When a Zn substitutional in Si (charge 0, spin 1, about C3v symmetry, nucleus: Si with 4 Si at 2.34 to 2.36 Å, 3.81 Å from the atom with the most spin, mean of 3 alike) is calculated with HSE (remark: the ground state is unsure; sensitive to the k-mesh; the isotropic part lacks core polarization), the smallest-magnitude principal value of the ²⁹Si hyperfine tensor is -0.72 MHz, the middle principal silicon-29 HFC value by magnitude is -0.87 MHz and the ²⁹Si HF tensor principal value Aii (largest in magnitude) is -4.51 MHz.